With GFN1-xTB (tight binding), we obtain for tetragonal Al2GaAs3 (I-4m2) a volume per atom of 22 Å^3/atom.
Calculations on LiNbO3-type SnZnO3 (R3c) (ε_[1-100] = +1.5%, uniaxial) with LDA yield a volume per atom of 11 Å^3/atom.
Calculations on La3FeBi (R3m) (-2% biaxial strain in the (0001) plane) with MACE-MPA-0 (machine-learned potential) yield an E_strain of 7.346 meV/atom and a mean biaxial stress (tension positive) of -2.014 GPa.
Calculations on cubic Zn3BeTe4 (P-43m) (+1.5% (111) biaxial strain, out-of-plane dimension fixed) with r2SCAN yield a calculated bandgap energy of 2.1 eV.
With r2SCAN+D3(BJ), we obtain for monoclinic AlGa2B2As5 (Cm) a calculated minimum direct band gap of 0.775 eV.
Calculations on cubic Si3P4 (Fd-3m) with r2SCAN yield a D_calc of 2.893 g/cm^3, a mean distance to the closest neighbouring atom of 2.317 Å, a cell parameter a of 9.850 Å and a Si–neighbour distance averaged over the 4 closest atoms of 2.347 Å.
With r2SCAN, we obtain for tetragonal AlIn2Ir3 (P4/mmm) a D_calc of 14.74 g/cm^3, a mean distance to the closest neighbouring atom of 2.698 Å, a cell parameter a of 3.018 Å, a lattice constant c of 10.31 Å and a mean distance between the indium site and the 8 closest atoms of 2.815 Å.
With PBEsol, we obtain for cubic Rb3As (Fm-3m) a volume per atom of 37 Å^3/atom.